Relaxed structures from a DFT study of these cases:
- HfCl4 adsorbed on a full inhibitor layer of (dimethylamino)trimethylsilane (bound by SiMe3(NMe2) → SiC5H14N* + ½ H2; 1.9 per nm²) on bare Cu(110)
- the reaction [C5H14NSi]* + HfCl4 → Cl* + [C5H14NSi]HfCl3* at a full inhibitor layer of (dimethylamino)trimethylsilane (bound by SiMe3(NMe2) → SiC5H14N* + ½ H2; 1.9 per nm²) on bare Cu(110)
- the reaction HfCl4 → HfCl3* + Cl* at a full inhibitor layer of (dimethylamino)trimethylsilane (bound by SiMe3(NMe2) → SiC5H14N* + ½ H2; 1.9 per nm²) on bare Cu(110)
- HfCl4 adsorbed on a full inhibitor layer of (dimethylamino)trimethylsilane (bound by SiMe3(NMe2) → SiC5H14N* + ½ H2; 1.9 per nm²), less one molecule per cell, on bare Cu(110)

They can include metastable forms and reference structures, such as a clean host or a free molecule. Learned potentials proposed many of the starting structures, and made any amorphous part.

A slab (C10Cl4Cu72H28HfN2Si2), relaxed in r2SCAN+rVV10 with the first 24 atoms held:
119
Lattice="10.07 0 0 0 10.6809 0 0 0 27.5" pbc="T T F"
Cu 1.259 1.78 6
Cu 3.776 1.78 6
Cu 6.294 1.78 6
Cu 8.811 1.78 6
Cu 1.259 5.34 6
Cu 3.776 5.34 6
Cu 6.294 5.34 6
Cu 8.811 5.34 6
Cu 1.259 8.901 6
Cu 3.776 8.901 6
Cu 6.294 8.901 6
Cu 8.811 8.901 6
Cu 0 0 7.259
Cu 2.518 0 7.259
Cu 5.035 0 7.259
Cu 7.552 0 7.259
Cu 0 3.56 7.259
Cu 2.518 3.56 7.259
Cu 5.035 3.56 7.259
Cu 7.552 3.56 7.259
Cu 0 7.121 7.259
Cu 2.518 7.121 7.259
Cu 5.035 7.121 7.259
Cu 7.552 7.121 7.259
Cu 1.258 1.791 8.502
Cu 3.772 1.789 8.494
Cu 6.297 1.784 8.482
Cu 8.812 1.783 8.496
Cu 1.259 5.322 8.498
Cu 3.77 5.326 8.489
Cu 6.301 5.337 8.489
Cu 8.809 5.334 8.497
Cu 1.259 8.905 8.493
Cu 3.774 8.904 8.492
Cu 6.298 8.9 8.479
Cu 8.81 8.904 8.485
Cu 2.515 0.015 9.747
Cu 5.032 0.011 9.739
Cu 5.042 3.555 9.741
Cu 0.003 7.109 9.73
Cu 2.513 7.113 9.731
Cu 5.037 7.116 9.718
Cu 0.008 0.01 9.772
Cu 7.552 0.004 9.76
Cu 2.513 3.545 9.83
Cu 7.552 3.558 9.791
Cu 10.068 3.558 9.784
Cu 7.552 7.116 9.795
Cu 6.313 1.74 11.026
Cu 8.823 1.77 11.022
Cu 1.264 5.327 11.038
Cu 3.775 5.336 11.009
Cu 6.313 5.362 11.037
Cu 1.258 8.921 11.025
Cu 3.766 8.915 11.008
Cu 6.285 8.92 10.984
Cu 8.82 8.885 10.967
Cu 1.253 1.765 11.078
Cu 3.765 1.78 11.05
Cu 8.808 5.352 11.057
Cu 5.063 3.55 12.11
Cu 0.033 7.132 12.122
Cu 5.009 7.139 12.107
Cu 2.523 7.151 12.147
Cu 7.578 3.547 12.218
Cu 0.012 3.555 12.217
Cu 7.604 10.619 12.244
Cu 2.502 10.662 12.183
Cu 5.033 10.677 12.159
Cu 2.513 3.575 12.34
Cu 7.532 7.217 12.27
Cu 10.02 10.634 12.266
H 4.825 4.507 13.939
H 3.048 6.047 13.982
H 5.188 9.302 13.986
C 8.618 10.34 13.982
H 2.836 0.965 14.21
H 10.026 2.21 14.168
H 9.656 9.992 14.179
H 9.034 5.902 14.275
N 7.634 7.486 14.308
H 9.757 7.534 14.33
H 4.565 2.773 14.355
Cl 7.247 3.125 14.433
N 2.83 3.98 14.373
H 8.536 0.64 14.474
H 1.432 5.565 14.538
H 6.662 5.628 14.528
C 4.273 3.8 14.583
H 9.938 3.942 14.557
H 5.581 7.034 14.59
C 2.499 5.385 14.674
C 8.936 6.904 14.706
H 5.679 0.132 14.797
C 6.56 6.649 14.894
Si 7.507 9.194 14.939
C 5.715 9.719 14.857
C 0.13 2.95 14.968
C 2.608 1.163 15.27
Si 1.897 2.872 15.483
H 1.883 0.415 15.602
H 4.593 4.015 15.612
H 2.79 5.656 15.696
H 3.527 1.022 15.842
H 9.036 6.824 15.793
H 5.158 9.43 15.753
H 6.61 6.627 15.99
Hf 8.576 2.719 16.519
C 7.996 9.056 16.74
H 9.073 8.969 16.886
Cl 6.472 1.749 17.188
C 2.247 3.509 17.208
H 7.518 8.198 17.222
H 7.669 9.948 17.275
H 3.313 3.704 17.352
H 1.698 4.423 17.442
Cl 8.717 4.746 17.641
Cl 9.838 1.133 17.704
H 1.958 2.761 17.945

A slab (C10Cl4Cu72H28HfN2Si2), relaxed in r2SCAN+rVV10 with the first 24 atoms held:
119
Lattice="10.07 0 0 0 10.6809 0 0 0 27.5" pbc="T T F"
Cu 1.259 1.78 6
Cu 3.776 1.78 6
Cu 6.294 1.78 6
Cu 8.811 1.78 6
Cu 1.259 5.34 6
Cu 3.776 5.34 6
Cu 6.294 5.34 6
Cu 8.811 5.34 6
Cu 1.259 8.901 6
Cu 3.776 8.901 6
Cu 6.294 8.901 6
Cu 8.811 8.901 6
Cu 0 0 7.259
Cu 2.518 0 7.259
Cu 5.035 0 7.259
Cu 7.552 0 7.259
Cu 0 3.56 7.259
Cu 2.518 3.56 7.259
Cu 5.035 3.56 7.259
Cu 7.552 3.56 7.259
Cu 0 7.121 7.259
Cu 2.518 7.121 7.259
Cu 5.035 7.121 7.259
Cu 7.552 7.121 7.259
Cu 1.26 1.79 8.499
Cu 3.772 1.787 8.492
Cu 6.296 1.783 8.477
Cu 8.813 1.782 8.492
Cu 1.26 5.323 8.495
Cu 3.77 5.327 8.487
Cu 6.301 5.338 8.485
Cu 8.81 5.334 8.493
Cu 1.259 8.905 8.491
Cu 3.774 8.904 8.49
Cu 6.297 8.9 8.476
Cu 8.811 8.904 8.483
Cu 2.515 0.012 9.743
Cu 5.032 0.009 9.736
Cu 5.041 3.556 9.734
Cu 0.004 7.109 9.726
Cu 2.514 7.114 9.726
Cu 5.036 7.116 9.714
Cu 0.008 0.008 9.766
Cu 7.551 0.003 9.752
Cu 2.514 3.545 9.824
Cu 7.551 3.557 9.782
Cu 10.069 3.559 9.775
Cu 7.552 7.116 9.79
Cu 6.31 1.742 11.014
Cu 3.763 1.781 11.042
Cu 8.823 1.771 11.01
Cu 1.266 5.326 11.029
Cu 3.774 5.335 11.002
Cu 6.312 5.36 11.027
Cu 8.808 5.351 11.046
Cu 1.26 8.919 11.021
Cu 3.767 8.914 11.006
Cu 6.283 8.917 10.981
Cu 8.821 8.883 10.966
Cu 1.255 1.767 11.07
Cu 5.063 3.551 12.106
Cu 0.038 7.127 12.12
Cu 2.525 7.147 12.147
Cu 5.007 7.132 12.107
Cu 5.03 0.001 12.157
Cu 7.578 3.546 12.21
Cu 0.012 3.558 12.206
Cu 7.603 10.622 12.227
Cu 2.503 10.664 12.18
Cu 2.516 3.576 12.34
Cu 7.532 7.208 12.265
Cu 10.024 10.64 12.255
H 4.828 4.518 13.935
H 3.033 6.052 13.979
H 5.189 9.277 13.984
C 8.62 10.336 13.96
H 2.825 0.939 14.231
H 10.048 2.195 14.167
H 9.66 9.989 14.151
H 9.05 5.897 14.269
N 7.646 7.479 14.299
H 9.769 7.532 14.303
H 4.575 2.786 14.362
Cl 7.254 3.112 14.425
N 2.835 3.983 14.376
H 8.54 0.635 14.454
H 1.427 5.556 14.547
H 6.688 5.614 14.534
C 4.279 3.812 14.584
H 9.951 3.926 14.553
H 5.599 7.014 14.595
C 2.496 5.385 14.676
C 8.952 6.902 14.691
H 5.678 0.119 14.771
C 5.721 9.707 14.844
C 6.581 6.636 14.894
Si 7.515 9.188 14.923
C 0.143 2.935 14.968
C 2.634 1.168 15.292
Si 1.909 2.871 15.489
H 4.6 4.035 15.611
H 1.933 0.422 15.675
H 2.791 5.662 15.695
H 5.172 9.428 15.748
H 3.575 1.054 15.834
H 9.062 6.832 15.777
H 6.638 6.62 15.99
Hf 8.584 2.71 16.514
C 8.014 9.061 16.721
H 9.093 8.986 16.859
Cl 6.483 1.729 17.177
C 2.248 3.522 17.21
H 7.549 8.199 17.207
H 7.681 9.951 17.257
H 3.309 3.743 17.353
H 1.679 4.425 17.44
Cl 8.708 4.742 17.63
Cl 9.849 1.141 17.716
H 1.977 2.771 17.952

A slab (C10Cu72H28N2Si2), relaxed in r2SCAN+rVV10 with the first 24 atoms held:
114
Lattice="10.07 0 0 0 10.6809 0 0 0 25" pbc="T T F"
Cu 1.259 1.78 6
Cu 3.776 1.78 6
Cu 6.294 1.78 6
Cu 8.811 1.78 6
Cu 1.259 5.34 6
Cu 3.776 5.34 6
Cu 6.294 5.34 6
Cu 8.811 5.34 6
Cu 1.259 8.901 6
Cu 3.776 8.901 6
Cu 6.294 8.901 6
Cu 8.811 8.901 6
Cu 0 0 7.259
Cu 2.518 0 7.259
Cu 5.035 0 7.259
Cu 7.552 0 7.259
Cu 0 3.56 7.259
Cu 2.518 3.56 7.259
Cu 5.035 3.56 7.259
Cu 7.552 3.56 7.259
Cu 0 7.121 7.259
Cu 2.518 7.121 7.259
Cu 5.035 7.121 7.259
Cu 7.552 7.121 7.259
Cu 1.257 1.794 8.501
Cu 3.774 1.789 8.498
Cu 6.295 1.786 8.493
Cu 8.815 1.784 8.497
Cu 1.26 5.321 8.498
Cu 3.77 5.325 8.499
Cu 6.299 5.338 8.502
Cu 8.811 5.336 8.496
Cu 1.26 8.904 8.493
Cu 3.776 8.902 8.502
Cu 6.297 8.898 8.486
Cu 8.807 8.902 8.488
Cu 2.518 0.017 9.743
Cu 5.038 0.012 9.739
Cu 5.038 3.559 9.746
Cu 0.006 7.108 9.729
Cu 2.518 7.107 9.735
Cu 5.035 7.108 9.728
Cu 0.005 0.009 9.77
Cu 7.546 0.003 9.765
Cu 2.513 3.545 9.827
Cu 7.558 3.562 9.763
Cu 10.067 3.563 9.808
Cu 7.547 7.113 9.805
Cu 8.813 1.771 11.017
Cu 1.268 5.306 11.047
Cu 3.782 5.32 11.04
Cu 1.264 8.921 11.021
Cu 3.772 8.912 11.022
Cu 6.283 8.91 11.002
Cu 8.812 8.883 10.972
Cu 1.241 1.778 11.07
Cu 3.772 1.79 11.05
Cu 6.317 1.754 11.054
Cu 6.319 5.356 11.071
Cu 8.813 5.357 11.05
Cu 5.095 3.551 12.15
Cu 0.049 7.134 12.112
Cu 2.53 7.141 12.146
Cu 5.015 7.129 12.127
Cu 5.022 0.007 12.153
Cu 7.576 3.552 12.193
Cu 10.009 10.633 12.242
Cu 2.502 10.672 12.168
Cu 2.542 3.547 12.331
Cu 10.032 3.55 12.305
Cu 7.555 7.202 12.297
Cu 7.575 10.63 12.252
C 8.561 10.309 13.976
H 3.3 5.771 14.149
H 5.17 9.136 14.068
H 9.598 9.924 14.092
H 1.875 0.698 14.193
C 9.713 3.294 14.24
H 9.342 6.036 14.209
H 9.042 2.436 14.365
N 2.62 3.786 14.414
H 1.56 5.614 14.409
N 7.762 7.431 14.38
H 9.865 7.729 14.38
H 8.541 0.576 14.53
H 4.727 3.89 14.454
H 4.066 2.252 14.608
H 6.982 5.476 14.565
H 9.21 4.146 14.708
C 2.534 5.227 14.716
H 5.783 6.763 14.73
C 9.131 6.984 14.713
C 3.92 3.291 14.903
C 6.807 6.475 14.979
Si 7.517 9.135 14.954
C 5.686 9.503 14.963
H 5.544 10.59 14.998
Si 1.2 2.913 15.144
C 1.65 1.101 15.193
H 0.807 0.528 15.589
H 2.514 0.909 15.834
H 2.684 5.423 15.786
H 9.26 6.837 15.795
H 5.189 9.075 15.839
H 4.009 3.38 15.996
H 6.914 6.427 16.072
C 8.067 9.171 16.756
C 1.096 3.49 16.935
H 9.15 9.081 16.866
H 0.745 4.521 17.014
H 7.777 10.133 17.189
H 7.597 8.392 17.362
H 0.373 2.861 17.461
H 2.046 3.413 17.473

A slab (C10Cl4Cu72H28HfN2Si2), relaxed in r2SCAN+rVV10 with the first 24 atoms held:
119
Lattice="10.07 0 0 0 10.6809 0 0 0 27.5" pbc="T T F"
Cu 1.259 1.78 6
Cu 3.776 1.78 6
Cu 6.294 1.78 6
Cu 8.811 1.78 6
Cu 1.259 5.34 6
Cu 3.776 5.34 6
Cu 6.294 5.34 6
Cu 8.811 5.34 6
Cu 1.259 8.901 6
Cu 3.776 8.901 6
Cu 6.294 8.901 6
Cu 8.811 8.901 6
Cu 0 0 7.259
Cu 2.518 0 7.259
Cu 5.035 0 7.259
Cu 7.552 0 7.259
Cu 0 3.56 7.259
Cu 2.518 3.56 7.259
Cu 5.035 3.56 7.259
Cu 7.552 3.56 7.259
Cu 0 7.121 7.259
Cu 2.518 7.121 7.259
Cu 5.035 7.121 7.259
Cu 7.552 7.121 7.259
Cu 1.262 1.793 8.502
Cu 3.774 1.802 8.506
Cu 6.293 1.793 8.483
Cu 8.81 1.782 8.49
Cu 1.263 5.326 8.499
Cu 3.772 5.317 8.51
Cu 6.296 5.336 8.498
Cu 8.806 5.343 8.494
Cu 1.264 8.9 8.495
Cu 3.775 8.9 8.499
Cu 6.292 8.894 8.483
Cu 8.809 8.898 8.485
Cu 2.519 0.021 9.748
Cu 5.025 0.017 9.736
Cu 10.066 3.57 9.743
Cu 0.006 7.106 9.724
Cu 2.523 7.098 9.737
Cu 5.026 7.099 9.736
Cu 7.55 10.676 9.748
Cu 0.009 0.006 9.759
Cu 2.509 3.555 9.841
Cu 5.045 3.564 9.796
Cu 7.557 3.572 9.778
Cu 7.542 7.112 9.806
Cu 6.316 1.74 10.989
Cu 8.823 1.774 10.999
Cu 1.271 5.334 11.039
Cu 1.259 8.916 11.018
Cu 3.762 8.907 11.013
Cu 6.273 8.909 10.988
Cu 8.815 8.872 10.964
Cu 1.252 1.773 11.067
Cu 3.76 1.819 11.076
Cu 3.781 5.283 11.097
Cu 6.304 5.36 11.059
Cu 8.797 5.372 11.064
Cu 5.025 0.001 12.137
Cu 10.067 3.566 12.138
Cu 0.025 7.139 12.12
Cu 4.994 7.134 12.132
Cu 7.614 3.553 12.213
Cu 2.519 7.144 12.156
Cu 7.592 10.615 12.212
Cu 10.011 10.642 12.227
Cu 2.505 10.664 12.168
Cu 5.105 3.505 12.255
Cu 7.524 7.231 12.314
Cu 2.474 3.57 12.418
C 8.641 10.376 13.926
H 1.665 0.882 14.03
H 5.126 9.578 14.05
Cl 6.575 3.005 14.106
H 2.017 6.094 14.136
H 9.641 9.93 14.115
H 4.158 5.073 14.239
H 0.549 5.147 14.33
H 8.636 0.687 14.398
N 7.472 7.589 14.395
H 8.662 5.861 14.513
H 5.369 7.303 14.518
H 9.581 7.381 14.541
N 2.346 4.067 14.601
H 6.344 5.821 14.646
H 3.316 1.104 14.652
C 1.549 5.295 14.732
H 5.739 0.373 14.832
C 2.258 1.099 14.932
H 9.473 3.311 14.911
C 6.29 6.875 14.929
C 8.67 6.885 14.897
Si 7.474 9.334 14.917
C 5.712 9.961 14.899
H 4.347 3.514 15.047
C 3.729 4.406 14.993
H 2.098 0.288 15.648
Si 1.735 2.734 15.644
C 9.945 2.877 15.806
H 1.496 5.64 15.774
H 5.171 9.69 15.811
H 9.571 1.836 15.852
H 3.755 4.915 15.966
H 6.244 6.932 16.026
H 8.693 6.852 15.994
C 8.015 9.352 16.719
H 9.084 9.158 16.842
H 7.819 10.35 17.123
H 3.6 2.648 17.283
C 2.532 2.873 17.336
H 7.467 8.641 17.345
Cl 6.849 4.07 17.399
Hf 9.1 3.621 17.642
H 2.428 3.859 17.795
H 2.085 2.142 18.015
Cl 0.089 5.581 18.3
Cl 9.383 1.893 19.158

A slab (C10Cl4Cu72H28HfN2Si2), relaxed in r2SCAN+rVV10 with the first 24 atoms held:
119
Lattice="10.07 0 0 0 10.6809 0 0 0 27.5" pbc="T T F"
Cu 1.259 1.78 6
Cu 3.776 1.78 6
Cu 6.294 1.78 6
Cu 8.811 1.78 6
Cu 1.259 5.34 6
Cu 3.776 5.34 6
Cu 6.294 5.34 6
Cu 8.811 5.34 6
Cu 1.259 8.901 6
Cu 3.776 8.901 6
Cu 6.294 8.901 6
Cu 8.811 8.901 6
Cu 0 0 7.259
Cu 2.518 0 7.259
Cu 5.035 0 7.259
Cu 7.552 0 7.259
Cu 0 3.56 7.259
Cu 2.518 3.56 7.259
Cu 5.035 3.56 7.259
Cu 7.552 3.56 7.259
Cu 0 7.121 7.259
Cu 2.518 7.121 7.259
Cu 5.035 7.121 7.259
Cu 7.552 7.121 7.259
Cu 1.259 1.782 8.498
Cu 3.78 1.787 8.498
Cu 6.293 1.792 8.485
Cu 8.811 1.782 8.495
Cu 1.259 5.337 8.495
Cu 3.776 5.333 8.499
Cu 6.298 5.336 8.5
Cu 8.807 5.341 8.495
Cu 1.26 8.899 8.497
Cu 3.777 8.899 8.499
Cu 6.295 8.894 8.483
Cu 8.808 8.899 8.488
Cu 2.518 0.005 9.741
Cu 5.032 0.004 9.74
Cu 7.548 -0.001 9.748
Cu 0.001 3.567 9.744
Cu 2.516 3.555 9.746
Cu 0.002 7.108 9.74
Cu 2.521 7.11 9.743
Cu 5.032 7.109 9.736
Cu 0.005 0.002 9.764
Cu 5.043 3.565 9.791
Cu 7.554 3.567 9.787
Cu 7.549 7.114 9.809
Cu 3.773 1.792 11.038
Cu 6.304 1.754 11.001
Cu 8.817 1.792 11.009
Cu 1.271 5.335 11.024
Cu 1.261 8.91 11.037
Cu 3.76 8.898 11.027
Cu 6.278 8.907 10.997
Cu 8.824 8.88 10.979
Cu 1.247 1.764 11.052
Cu 3.791 5.311 11.056
Cu 8.797 5.347 11.056
Cu 6.308 5.354 11.051
Cu 0.038 7.111 12.143
Cu 5.01 7.123 12.147
Cu 0.017 3.57 12.168
Cu 2.508 3.562 12.181
Cu 2.529 7.111 12.183
Cu 7.585 10.635 12.201
Cu 2.502 10.679 12.171
Cu 5.019 10.679 12.152
Cu 10.018 10.667 12.246
Cu 5.051 3.538 12.277
Cu 7.592 3.548 12.26
Cu 7.536 7.21 12.302
C 8.612 10.442 13.916
Cl 6.388 3.143 14.133
H 5.193 9.299 14.065
H 9.658 10.129 14.127
H 9.871 7.715 14.208
H 9.236 6.041 14.301
N 7.75 7.559 14.336
H 8.498 0.745 14.39
H 2.154 2.279 14.426
H 1.854 10.335 14.553
H 3.666 1.4 14.687
H 6.906 5.645 14.677
H 5.747 6.981 14.739
C 9.107 7.065 14.668
H 3.646 3.167 14.79
H 5.672 0.134 14.862
Si 7.568 9.273 14.903
C 5.755 9.722 14.908
C 3.077 2.264 15.016
C 6.762 6.675 15.006
H 9.992 2.035 15.347
Cl 1.91 5.272 15.331
C 1.973 10.091 15.617
H 9.288 7.048 15.747
H 1.315 9.245 15.834
H 5.272 9.384 15.83
H 3 9.743 15.759
H 6.874 6.701 16.096
C 0.124 1.92 16.424
N 2.782 2.192 16.467
Si 1.58 0.845 16.746
C 8.117 9.312 16.7
H 9.198 9.214 16.815
H 4.668 1.303 16.869
H 9.251 1.687 16.917
H 4.63 3.066 17.006
Hf 1.088 3.823 17.006
H 7.833 10.28 17.124
C 4.061 2.154 17.2
H 7.642 8.537 17.308
Cl 9.088 4.868 17.451
H 3.88 2.074 18.27
C 1.697 0.265 18.509
H 0.907 10.212 18.691
H 2.65 10.45 18.705
H 1.575 1.07 19.235
Cl 1.997 3.951 19.159

A slab (C10Cu72H28N2Si2), relaxed in r2SCAN+rVV10 with the first 24 atoms held:
114
Lattice="10.07 0 0 0 10.6809 0 0 0 25" pbc="T T F"
Cu 1.259 1.78 6
Cu 3.776 1.78 6
Cu 6.294 1.78 6
Cu 8.811 1.78 6
Cu 1.259 5.34 6
Cu 3.776 5.34 6
Cu 6.294 5.34 6
Cu 8.811 5.34 6
Cu 1.259 8.901 6
Cu 3.776 8.901 6
Cu 6.294 8.901 6
Cu 8.811 8.901 6
Cu 0 0 7.259
Cu 2.518 0 7.259
Cu 5.035 0 7.259
Cu 7.552 0 7.259
Cu 0 3.56 7.259
Cu 2.518 3.56 7.259
Cu 5.035 3.56 7.259
Cu 7.552 3.56 7.259
Cu 0 7.121 7.259
Cu 2.518 7.121 7.259
Cu 5.035 7.121 7.259
Cu 7.552 7.121 7.259
Cu 1.26 1.788 8.495
Cu 3.778 1.788 8.497
Cu 6.293 1.789 8.499
Cu 8.81 1.783 8.496
Cu 1.26 5.328 8.5
Cu 3.775 5.33 8.502
Cu 6.298 5.34 8.506
Cu 8.808 5.339 8.496
Cu 1.261 8.904 8.49
Cu 3.773 8.901 8.498
Cu 6.297 8.896 8.49
Cu 8.806 8.902 8.488
Cu 5.038 0.008 9.736
Cu 0.001 7.111 9.73
Cu 2.522 7.111 9.743
Cu 5.033 7.11 9.736
Cu 2.524 0.013 9.762
Cu 7.545 0.01 9.771
Cu 10.067 0.004 9.762
Cu 2.519 3.551 9.795
Cu 5.039 3.569 9.769
Cu 7.551 3.567 9.758
Cu 10.066 3.567 9.78
Cu 7.548 7.107 9.807
Cu 1.237 1.747 11.023
Cu 3.77 1.805 11.047
Cu 8.811 1.798 11.028
Cu 1.273 5.338 11.027
Cu 1.267 8.923 11.02
Cu 3.777 8.912 11.023
Cu 6.293 8.904 11.01
Cu 8.811 8.88 10.97
Cu 6.307 1.77 11.057
Cu 3.767 5.307 11.07
Cu 8.814 5.347 11.066
Cu 6.304 5.36 11.075
Cu 5.047 0.01 12.136
Cu 0.053 7.138 12.118
Cu 5.011 7.129 12.14
Cu 5.045 3.549 12.206
Cu 0.021 3.558 12.248
Cu 7.557 3.563 12.18
Cu 2.534 7.144 12.168
Cu 10.001 10.641 12.22
Cu 2.509 10.672 12.195
Cu 2.449 3.515 12.317
Cu 7.571 7.198 12.305
Cu 7.591 10.647 12.254
H 3.321 0.785 14.017
C 1.3 3.587 14.007
C 8.654 10.353 13.96
H 0.242 3.233 14.13
H 5.25 9.195 14.068
H 9.676 9.93 14.083
H 1.565 0.417 14.174
H 1.291 4.63 14.348
H 9.268 5.943 14.331
H 5.031 4.009 14.365
N 7.804 7.47 14.379
H 9.929 7.597 14.357
H 8.659 0.627 14.504
H 3.562 4.985 14.56
H 6.943 5.558 14.603
C 2.458 0.783 14.707
H 5.789 6.891 14.69
C 9.136 6.945 14.75
Si 7.601 9.187 14.943
C 5.775 9.583 14.949
C 6.793 6.574 14.979
H 5.649 10.671 14.956
C 4.27 4.363 15.109
Si 2.135 2.542 15.299
H 2.675 0.069 15.506
N 3.623 3.283 15.794
H 4.813 4.998 15.822
H 9.257 6.883 15.84
H 5.277 9.187 15.84
H 5.371 2.102 16.007
H 6.865 6.557 16.076
H 0.141 1.76 16.555
C 4.548 2.522 16.608
C 8.161 9.237 16.738
C 1.028 2.35 16.805
H 9.243 9.141 16.842
H 4.041 1.694 17.107
H 0.695 3.322 17.175
H 7.884 10.21 17.157
H 4.999 3.154 17.384
H 7.687 8.473 17.36
H 1.54 1.838 17.625

A slab (C10Cl4Cu72H28HfN2Si2), relaxed in r2SCAN+rVV10 with the first 24 atoms held:
119
Lattice="10.07 0 0 0 10.6809 0 0 0 27.5" pbc="T T F"
Cu 1.259 1.78 6
Cu 3.776 1.78 6
Cu 6.294 1.78 6
Cu 8.811 1.78 6
Cu 1.259 5.34 6
Cu 3.776 5.34 6
Cu 6.294 5.34 6
Cu 8.811 5.34 6
Cu 1.259 8.901 6
Cu 3.776 8.901 6
Cu 6.294 8.901 6
Cu 8.811 8.901 6
Cu 0 0 7.259
Cu 2.518 0 7.259
Cu 5.035 0 7.259
Cu 7.552 0 7.259
Cu 0 3.56 7.259
Cu 2.518 3.56 7.259
Cu 5.035 3.56 7.259
Cu 7.552 3.56 7.259
Cu 0 7.121 7.259
Cu 2.518 7.121 7.259
Cu 5.035 7.121 7.259
Cu 7.552 7.121 7.259
Cu 1.259 1.781 8.494
Cu 3.782 1.781 8.5
Cu 6.295 1.783 8.505
Cu 8.807 1.779 8.507
Cu 1.258 5.337 8.489
Cu 3.779 5.342 8.495
Cu 6.298 5.35 8.51
Cu 8.806 5.341 8.502
Cu 1.26 8.904 8.482
Cu 3.777 8.896 8.491
Cu 6.297 8.891 8.496
Cu 8.806 8.902 8.492
Cu 5.044 0.002 9.747
Cu 2.518 3.55 9.74
Cu 10.067 3.56 9.748
Cu 0.001 7.113 9.736
Cu 0.002 0.01 9.767
Cu 2.519 0.011 9.761
Cu 7.545 0 9.782
Cu 5.049 3.566 9.753
Cu 7.546 3.567 9.762
Cu 2.515 7.115 9.772
Cu 5.034 7.114 9.791
Cu 7.552 7.113 9.822
Cu 3.788 1.787 11.044
Cu 8.808 1.789 11.044
Cu 1.264 5.329 11.022
Cu 3.784 5.325 11.018
Cu 1.265 8.914 11.012
Cu 3.777 8.911 11.002
Cu 6.292 8.883 11.034
Cu 8.816 8.885 10.981
Cu 1.243 1.768 11.055
Cu 6.32 1.763 11.073
Cu 8.798 5.346 11.055
Cu 6.303 5.38 11.094
Cu 0.027 7.12 12.117
Cu 0 3.568 12.184
Cu 2.512 3.556 12.164
Cu 5.053 3.555 12.179
Cu 7.556 3.568 12.199
Cu 2.496 7.125 12.216
Cu 10.025 10.649 12.229
Cu 2.522 10.679 12.183
Cu 5.062 10.677 12.15
Cu 5.005 7.135 12.264
Cu 7.577 7.198 12.346
Cu 7.606 10.617 12.28
H 2.377 1.034 13.97
C 8.747 10.359 13.953
Cl 3.64 7.131 14.139
H 9.817 10.07 14.09
H 9.5 5.961 14.21
H 0.033 7.653 14.198
H 5.455 9.372 14.206
N 7.981 7.438 14.386
H 8.658 0.645 14.467
C 9.362 6.962 14.637
H 7.194 5.501 14.7
H 2.174 10.079 14.7
H 3.722 0.235 14.838
C 2.64 0.382 14.821
H 2.434 3.475 14.756
H 4.059 2.771 14.886
H 6.035 6.813 14.961
Si 7.813 9.142 14.999
C 7.07 6.511 15.104
C 6.012 9.598 15.122
H 0.159 2.366 15.258
H 5.969 10.68 15.29
C 3.307 3.372 15.415
H 3.705 4.372 15.586
H 9.581 6.893 15.708
H 5.5 9.1 15.949
H 7.304 6.476 16.174
C 0.373 2.031 16.284
Si 2.004 1.189 16.385
H 9.566 1.496 16.653
N 2.929 2.734 16.701
C 8.512 9.15 16.742
H 9.6 9.063 16.754
Cl 1.83 5.82 16.907
H 4.941 2.145 17.065
H 8.256 10.099 17.222
H 8.106 8.351 17.368
C 4.124 2.679 17.564
Hf 0.918 3.754 17.577
H 1.709 9.764 17.586
C 2.248 0.01 17.801
H 4.466 3.694 17.782
Cl 8.747 4.471 17.777
H 3.303 10.427 17.908
H 3.891 2.181 18.503
H 1.891 0.393 18.757
Cl 1.412 3.04 19.737
